First-principles data

O on Os/Ir/Os(0001) (ε = +4%)
functional: the mean of r²SCAN and BEEF-vdW
O adsorption energy at 1/4 ML: -2.98 eV
O adsorption energy from 1/4 to 1/2 ML: -2.39 eV
O adsorption energy from 1/2 to 1 ML: -1.80 eV
change in work function at 1/4 ML: -0.01 eV
upright O vibration at 1/4 ML: 459 cm⁻¹
energy of swapping the top two layers under oxygen: 0.026 eV/atom